DFT results

Formula; Symmetry; Method; K0 [GPa]
Ga2ZnRh4Y; P4/mmm; r²SCAN; 174
ZnCo6Fe5; Immm; r²SCAN; 208